Within r2SCAN+rVV10, ordered GeTe0.5Se0.5 [R3m] is found to have a vibrational contribution to the free energy at 50 K of 21 meV per atom, a vibrational contribution to the free energy at 100 K of 14 meV per atom, a vibrational contribution to the free energy at 200 K of -13 meV per atom, a vibrational contribution to the free energy at 298 K of -51 meV per atom, a vibrational contribution to the free energy at 600 K of -213 meV per atom and a vibrational contribution to the free energy at 1000 K of -488 meV per atom.
Within r²SCAN, CaSbF5 [P21/c] is found to have a vibrational contribution to the free energy at 50 K of 44 meV per atom, a vibrational contribution to the free energy at 100 K of 41 meV per atom, a vibrational contribution to the free energy at 200 K of 27 meV per atom, a vibrational contribution to the free energy at 298 K of 3 meV per atom, a vibrational contribution to the free energy at 600 K of -111 meV per atom and a vibrational contribution to the free energy at 1000 K of -321 meV per atom.